Calculated properties

crystal & space group & case & functional & remark & energy of formation [eV] \\
\hline
ordered Hf0.5Ti0.5SeTe & P-3m1 & neutral missing tellurium atom, 54-atom cell, from the pure elements & r2SCAN+D3(BJ) & - & 2.92 \\
Rb2CdZn2S4 (rubidium cadmium zinc sulfide) & C2/m & neutral missing cadmium atom, 36-atom cell, from the pure elements & MACE-MPA-0 (machine-learned potential) & - & 2.08 \\
Rh2InP (rhodium indium phosphide) & Pmmn & neutral missing rhodium atom, 32-atom cell, from the pure elements & r2SCAN & - & 1.80 \\
InGa2Al3Sb6 (indium gallium aluminum antimonide) & Pm & neutral missing gallium atom (site 1 of 2), 48-atom cell, from the pure elements & HSE06 & doubtful: it includes the strain energy of another functional's geometry & 3.37 \\
Mg8Rh2Au intermetallic & P-1 & neutral interstitial hydrogen atom, 33-atom cell, from the pure elements & WC & doubtful: it includes the strain energy of another functional's geometry & -0.45 \\
ZrMnPt2 intermetallic & P4/mmm & neutral missing manganese atom, 32-atom cell, from the pure elements & SevenNet-0 (machine-learned potential) & - & 0.73 \\
TiNbMoAl5 & P4/mmm & neutral Al-on-Mo antisite, 32-atom cell, from the pure elements & LAK & doubtful: it includes the strain energy of another functional's geometry & -0.80 \\
ZnGa2SnO6 & P-3m1 & neutral Sn-on-Ga antisite, 40-atom cell, from the pure elements & SevenNet-0 (machine-learned potential) & - & 1.72 \\
Rb4KI5 & Immm & neutral H interstitial, 30-atom cell, from the pure elements & PBEsol & - & 2.06 \\
P2S4Zr5 & R-3m & neutral missing zirconium atom (site 3 of 3), 33-atom cell, from the pure elements & r2SCAN+D3(BJ)-ATM & - & 5.70 \\
tungsten diarsenide (WAs2) & C2/m & neutral interstitial potassium atom, 36-atom cell, As-rich & SevenNet-l3i5 (machine-learned potential) & - & 5.69 \\
HfPt2O6 (hafnium platinum oxide) & P-31m & neutral hafnium self-interstitial, 27-atom cell, from the pure elements & HSE06 & doubtful: it includes the strain energy of another functional's geometry & -2.33 \\
Y2Co3AlGe4 & P-4m2 & neutral Y vacancy, 30-atom cell, from the pure elements & PBEsol & - & 4.57 \\
ordered W0.375Mo0.625 & P4mm & neutral tungsten on the molybdenum site (site 1 of 4), 32-atom cell, W-rich & PBEsol & - & 0.00 \\
Cd6S4Se3Zn & R3m & neutral missing cadmium atom (site 4 of 6), 42-atom cell, from the pure elements & r2SCAN+D4 & doubtful: it includes the strain energy of another functional's geometry & 4.52 \\
ordered Hf0.5Zr0.5Cr2 & F-43m & neutral zirconium on the hafnium site, 24-atom cell, from the pure elements & HSE06 & doubtful: it includes the strain energy of another functional's geometry & 0.19 \\
BaZnCr2O8 (barium zinc chromium oxide) & R-3 & neutral missing barium atom, 48-atom cell, from the pure elements & HSE06 & doubtful: it includes the strain energy of another functional's geometry & 12.38 \\
Zr6MnIn2 intermetallic & P-62m & neutral missing indium atom, 27-atom cell, from the pure elements & r2SCAN & - & 2.98 \\
HfS2Se2V & - & neutral missing hafnium atom in a sheet, 36-atom cell, from the pure elements & PBEsol & - & 5.61 \\
Y4Ga3Al & Pmm2 & neutral Y-on-Ga antisite (site 3 of 3), 32-atom cell, from the pure elements & PBEsol & - & 2.51 \\
La5Si2Te & Fmmm & neutral La vacancy (3-fold site), 32-atom cell, from the pure elements & PBEsol & - & 1.57 \\
ordered Sc0.625In0.25Ga0.125N & Cm & neutral missing indium atom (site 2 of 2), 32-atom cell, from the pure elements & HSE06 & doubtful: it includes the strain energy of another functional's geometry & 6.59 \\
ordered In0.875Al0.125As0.625Sb0.375 & Pm & neutral missing indium atom (site 7 of 7), 32-atom cell, from the pure elements & PBEsol+D3(BJ) & doubtful: it includes the strain energy of another functional's geometry & 2.63 \\
Hf3Cu2Zn3 intermetallic & P-62m & neutral copper on the zinc site, 24-atom cell, from the pure elements & OFR2 & doubtful: it includes the strain energy of another functional's geometry & 0.27 \\